Simulation summary

reduced-density amorphous InGaZnO4 (ρ = 5.24 g cm⁻³), In atom (bonded to 5 O; 3.70 Å from the defect) at interstitial H (charge +1; as a hydroxyl; nearest metals Zn at 2.6 Å, Zn at 2.6 Å, In at 2.8 Å, In at 2.9 Å and Ga at 3.2 Å) by r²SCAN (remark: not checked against measurements; a learned potential made the glass; without the cell's charged background, about 0.2 eV higher per unit of positive charge; with the core hole its sign may differ) -> initial-state ΔBE(In 1s) vs. the In mean in the defect-free film -0.12 eV, initial-state In 1s core-level shift (CLS) from the same atom's binding energy in the pristine structure 0.08 eV